| Crystal | Space group | Case | Method | Remark | Result |
|---|---|---|---|---|---|
| ZrO₂-on-SiO₂ dielectric stack on the (001) surface of silicon | - | mean line of the regular Si atoms inside the amorphous SiO2 on the channel's lower face in a stack | PBEsol ΔSCF on HSE06 geometries | one small model of the interface; the frozen core made Si's shifts 12% too large in test molecules; includes this model's interface dipole | core-level Si 2p binding-energy shift (relative to the mean line inside the Si) 3.58 eV |
| the gas-phase dissociation CHClBr2 → CHBr2 + Cl | - | - | PBE0-D3(BJ)//ωB97X-D3(BJ) | not checked against measurements | bond dissociation energy at 0 K 3.11 eV |
| CoSi₂ (cobalt disilicide) | - | (112) facet, fluorite structure, unreconstructed, terrace ending in a whole Si-Co-Si layer, vicinal to (111), third lowest-energy edge termination in PBEsol at midway chemical potentials, whose least coordinated atom is Co with 4 neighbours, with 1 fewer Si atom per period than the crystal and its terraces would have | LDA on rescaled PBEsol geometries | not checked against measurements | work function 4.67 eV |
| gaseous PS | - | name: phosphorus monosulfide | ωB97M-V//ωB97X-D3(BJ) | - | change in the cation's energy on relaxing from the neutral's geometry -0.11 eV; change in the anion's energy on relaxing from the neutral's geometry -0.17 eV |
| amorphous In-Zn-O with In:Zn = 1:3 | - | O atom (bonded to 4 Zn; 3.61 Å from the defect) at interstitial H (charge +1; as a hydroxyl; nearest metals Zn at 2.5 Å, Zn at 2.5 Å, Zn at 2.5 Å, Zn at 2.6 Å and Zn at 2.7 Å) | LAK on r2SCAN geometries | such values missed their lab check; a learned potential made the glass | quadrupole coupling C_Q of ¹⁷O 3.48 MHz |
| bare TiN(100) compared with a-Si₃N₄ terminated by 4.3 NH₂ and 4.3 NH groups per nm² | - | initial uptake of bis(ethylcyclopentadienyl)ruthenium after the inhibitor butanethiol (100 Pa; a layer with a one-molecule gap in each cell wherever it stays), precursor at 10 Pa | transition-state theory on rev-vdW-DF2//r2SCAN+rVV10 (no better than guessing on published processes) | this method missed its lab check on sticking probabilities; first steps on ideal surfaces, not a film's selectivity; one patch of a glass that a learned potential made; the slab has a lower form; this approach missed its lab check on selectivity; uptake on Si3N4 is rough; uptake on TiN(100) is rough | log10 of the uptake rate on TiN(100) over that on Si3N4 (150 °C) -9.7; log10 of the uptake rate on TiN(100) over that on Si3N4 (250 °C) -7.8; log10 of the uptake rate on TiN(100) over that on Si3N4 (350 °C) -6.4 |
| MoO₂Cl₂ adsorbed on the bare (111) facet of Rh | - | coverage 1.01 per nm², intact | r2SCAN+rVV10 | at best metastable, as a reacted form is lower in r2SCAN+rVV10 | shortest bond from adsorbate Mo to surface Rh 2.63 Å; shortest bond from adsorbate Cl to surface Rh 2.37 Å; shortest bond from adsorbate O to surface Rh 2.07 Å; largest change in Mo-Cl bond length on adsorption 0.244 Å; largest change in Mo-O bond length on adsorption 0.091 Å |
| clean Si(001)-(2×1) surface | - | band of the umbrella of SiH3 bonded to Sn (one mode per cell) at the reacting site after the step SiH4(g) → SiH3* + H* (at the two atoms of one dimer (bare Si and bare Sn)), 2.4 nm² cell | PBEsol | the product may have lower forms | harmonic wavenumber 786 cm-1 |
| second intermediate in the aqueous cleavage of the Si-N bond of Si(NH2)2(OH)-NHSiH3 (a cluster model of silicon nitride) by water (helped by H2PO4⁻) | - | 3 further explicit waters, etchant at 1 mol/L, associative path; at this point: adduct | ωB97M-V/SMD//B3LYP-D4 | - | Si-N Wiberg bond order (bond to the leaving group) 0.80; intrinsic atomic orbital charge on the central Si 1.79 e; intrinsic atomic orbital charge on the leaving N -1.18 e |
| manganese-doped HfO₂ in the polar Pca2_1 phase, Mn on 3.12% of cation sites with compensating V_O on 1.56% of O sites | - | stress-free, one quasi-random Hf31MnO63 cell | r2SCAN+rVV10 | - | effective coordination number of Mn 5.6; mean bond length of Mn 2.162 Å; effective coordination number of Hf 6.7; mean bond length of Hf 2.128 Å; effective coordination number of O 3.4; mean bond length of O 2.128 Å |
| (0001̄)-oriented 4H-SiC with its surface capped by H atoms | - | neutral S atom on C's site, 0.98 nm² cell | r2SCAN+rVV10 | this method missed its lab check; includes a rearrangement of the surface | segregation energy from the fifth atomic layer to the third atomic layer (negative if favourable) -0.25 eV |
| Al(110) slab, initially bare, with O surface coverage of 13.3 atoms per square nanometre | - | reaction 1/2 O2(g) → O(surface), 0.90 nm² cell | RPBE//r2SCAN+rVV10 | r2SCAN+rVV10 missed its lab check; a rebuilt layer, which a real surface needn't reach | mean reaction energy (from zero up to this coverage) -4.25 eV; mean reaction energy (from 8.9 per nm² up to this coverage) -4.57 eV |
| gaseous LiBr⁻ | - | doublet, anion of: lithium bromide | ωB97X-D3(BJ) | - | Hirshfeld charge on the Li atom -0.38 e; Hirshfeld charge on the Br atom -0.62 e; Hirshfeld spin population on the Li atom 0.98; Hirshfeld spin population on the Br atom 0.02 |
| Ni(Me-amd)2 adsorbed on Al/Ni-terminated NiAl(110) precovered with 21.9 Ni per nm² | - | 1.64 nm² cell, Me-amd: N,N'-dimethylacetamidinate | RPBE//rev-vdW-DF2 | the same calculation in rev-vdW-DF2 missed its lab check on clean surfaces; the surface itself rearranges; may include the slab's own magnetism; the program warned about an electronic state | adsorption energy (negative if bound) -1.31 eV |
| an isolated pair of neutral Cd and La atoms | - | lowest electronic state found, head-on collision, by centre-of-mass energy | scalar-relativistic CCSD(T) | not checked against measurements | distance of closest approach (at 3000 eV) 0.530 Å |
| rock-salt zirconium(III) nitride | Fm3̄m | Bᵢ, in the lowest form on its migration path | PBEsol | a rival form or path lies close; not checked against measurements | relaxation volume 12.9 Å³ |